DFT results

crystal; symmetry; case; functional; remark; result
BaPd(SeO3)2; C2/c; -; r2SCAN; -; "F_vib including zero-point energy at 50 K 61 meV/atom; F_vib including zero-point energy at 100 K 58 meV/atom; F_vib including zero-point energy at 200 K 43 meV/atom; F_vib including zero-point energy at 298 K 20 meV/atom; F_vib including zero-point energy at 600 K -86 meV/atom; F_vib including zero-point energy at 1000 K -281 meV/atom"
Ge(SeO3)2; Pa-3; -; r2SCAN; -; gravimetric heat capacity (T = 300 K) 0.500 J g⁻¹ K⁻¹
CaMg5Sb4; P-3m1; T = 300 K; r2SCAN+rVV10; -; "force from third-order IFCs as % of that from second-order IFCs at classical thermal displacements 22; percentage contribution of four-phonon processes to the scattering of heat-carrying phonons 14; coherence contribution to lattice thermal conductivity in percent 9"
CuTi2O2(PO4)2; P21/c; T = 600 K; r2SCAN; -; "frequency at 50% cumulative lattice thermal conductivity 74 cm⁻¹; frequency at 90% cumulative lattice thermal conductivity 417 cm⁻¹"
NaSrP; P-62m; negative charge carriers (e⁻); HSE06+SOC; -; "Seebeck coefficient α for a doping density of 1e+18/cm³ at 600 K -447 uV/K; Seebeck coefficient α for a doping density of 1e+19/cm³ at 600 K -261 uV/K; Seebeck coefficient α for a doping density of 1e+20/cm³ at 600 K -128 uV/K"
Ba2Ta2O7; Imma; -; HSE06; -; "high-frequency dielectric constant 4.25; refractive index (RI) 2.06; birefringence 0.020; electronic zero-frequency reflectivity R(0) 0.120; electronic polarizability 20.2 Å³ per formula unit"
Rh2(SO4)3 (rhodium(III) sulfate); R-3; p-type transport; HSE06+SOC; The holes are so heavy that they may hop rather than move in bands, which the calculation assumes; "Seebeck coefficient α for a doping density of 1e+18/cm³ at room temperature 768 uV/K; Seebeck coefficient α for a doping density of 1e+19/cm³ at room temperature 569 uV/K; Seebeck coefficient α for a doping density of 1e+20/cm³ at room temperature 371 uV/K; Seebeck coefficient α for a doping density of 1e+21/cm³ at room temperature 171 uV/K"
orthorhombic LuFeO3; -; T = 600 K; r2SCAN+U; -; "lattice thermal conductivity κL in the a direction 2.6 W/(m K); lattice thermal conductivity along the b axis 2.4 W/(m K); lattice thermal conductivity along the c axis 2.5 W/(m K)"